Computed values

[transition-state theory on rev-vdW-DF2//r2SCAN+rVV10 (no better than guessing on published processes)] bare W(110) versus amorphous Si3N4 with 4.3 NH2 and 4.3 NH per nm², initial uptake of MoCl5 after the inhibitor trimethoxy(phenyl)silane (100 Pa; a layer with a one-molecule gap in each cell wherever it stays), precursor at 10 Pa (remark: this method missed its lab check on sticking probabilities; first steps on ideal surfaces, not a film's selectivity; one patch of a glass that a learned potential made; the limits are for a further step that takes 1 s or no time; the slab has a lower form; this approach missed its lab check on selectivity; uptake on Si3N4 may be too high; uptake on W(110) may be too high): lower limit of log10 of the uptake rate on W(110) over that on Si3N4 (550 °C) = 0.4, upper limit of log10 of the uptake rate on W(110) over that on Si3N4 (550 °C) = 1.4